{"compound": "Sn3Ti2S6Se4", "space_group": "P3m1, no. 156", "system": "neutral Se antisite on the S site (Se_S) (site 4 of 6), supercell size: 45 atoms", "method": "DFT-r2SCAN", "theoretical largest eigenvalue gap in the neighborhood of the Fermi level [eV]": 0.325, "theoretical electronic gap between occupied and empty levels [eV]": 0.325}
{"compound": "IrLi2Na2O4", "space_group": "C2/m, no. 12", "system": "neutral vacancy on the O sublattice (V_O) (3-fold site), supercell size: 27 atoms", "method": "r²SCAN+rVV10", "total magnetization of the cell [μ_B]": 3, "maximum local spin moment [μ_B]": 0.561}
{"compound": "(100)-oriented Cd2SeTe surface", "space_group": "P4/nmm, no. 129", "system": "film thickness 4.2 Å", "method": "DFT-HSE06", "remark": "doubtful: it includes the strain energy of another functional's geometry", "surface energy per unit area [J m-2]": 0.22}
{"compound": "Ba3Fe3Si2TaO14", "space_group": "P321, no. 150", "system": "neutral vacancy on the O sublattice (V_O) (site 1 of 3), supercell size: 46 atoms", "method": "DFT-HSE06", "remark": "not the ground state", "mean outward relaxation of the nearest neighbours around the defect [Å]": -0.152, "greatest distance moved by any host atom [Å]": 0.152}